{"compound": "amorphous ternary oxide containing gallium and zinc in a mole ratio of 2 to 1", "system": "O atom (neighbours Ga at 1.85 Å (which has 4 O), Ga at 1.87 Å (4 O), Ga at 1.97 Å (5 O)) (the lower in binding energy of 2 such), defect-free, melt-quenched sample 3, broadened by 1 eV, energy scale aligned to the experimental peak of ZnO", "method": "r²SCAN with half a core hole", "remark": "such values missed their lab check; a learned potential made the glass", "O K-edge XANES onset energy at σ = 0.25 Mb [eV]": 533.04, "absorption-weighted mean photon energy ⟨E⟩ at the O K edge from 528 to 548 eV [eV]": 539.34, "X-ray absorption peak energy E_p (O K edge, 1st of 2 peaks) [eV]": 537.8, "energy of the 2nd of 2 peaks in the O K-edge XANES [eV]": 539.6}
{"compound": "amorphous In-Zn oxide (In:Zn = 1:2)", "system": "O atom (neighbours Zn at 2.02 Å (which has 4 O), In at 2.14 Å (6 O), In at 2.18 Å (6 O)), defect-free, quenched sample 5, 1 eV broadening, energy scale calibrated to ZnO's measured peak", "method": "r²SCAN with half a core hole", "remark": "such values missed their lab check; a learned potential made the glass", "O K-edge XANES onset energy at σ = 0.25 Mb [eV]": 530.75, "absorption-weighted mean photon energy ⟨E⟩ at the O K edge from 528 to 548 eV [eV]": 538.20, "X-ray absorption peak energy E_p (O K edge, 1st of 4 peaks) [eV]": 533.2, "energy of the 2nd of 4 peaks in the O K-edge XANES [eV]": 538.5, "O K-edge absorption peak energy (3rd of 4 peaks) [eV]": 541.6, "X-ray absorption peak energy E_p (O K edge, 4th of 4 peaks) [eV]": 546.5}
{"compound": "a-InGaZnO4 model prepared by cooling at 270 K/ps", "system": "O atom (neighbours Ga at 1.84 Å (which has 4 O), In at 2.12 Å (4 O), In at 2.16 Å (5 O)), defect-free, melt-quenched sample 7, broadened by 1 eV, energy scale aligned to the experimental peak of ZnO", "method": "r²SCAN with half a core hole", "remark": "such values missed their lab check; a learned potential made the glass", "O K-edge XANES onset energy at σ = 0.25 Mb [eV]": 531.74, "absorption-weighted mean photon energy ⟨E⟩ at the O K edge from 528 to 548 eV [eV]": 538.58, "X-ray absorption peak energy E_p (O K edge, 1st of 5 peaks) [eV]": 534.1, "energy of the 2nd of 5 peaks in the O K-edge XANES [eV]": 535.7, "O K-edge absorption peak energy (3rd of 5 peaks) [eV]": 537.3, "X-ray absorption peak energy E_p (O K edge, 4th of 5 peaks) [eV]": 540.1}
{"compound": "amorphous In-Ga oxide (In:Ga = 2:1)", "system": "O atom (neighbours Ga at 1.85 Å (which has 4 O), In at 2.08 Å (4 O), In at 2.16 Å (6 O)), defect-free, quenched sample 6, 1 eV broadening, energy scale calibrated to ZnO's measured peak", "method": "r²SCAN with a full core hole", "remark": "such values missed their lab check; a learned potential made the glass", "O K-edge XANES onset energy at σ = 0.25 Mb [eV]": 531.97, "absorption-weighted mean photon energy ⟨E⟩ at the O K edge from 528 to 548 eV [eV]": 538.15, "X-ray absorption peak energy E_p (O K edge, 1st of 3 peaks) [eV]": 534.5, "energy of the 2nd of 3 peaks in the O K-edge XANES [eV]": 536.6, "O K-edge absorption peak energy (3rd of 3 peaks) [eV]": 538.3}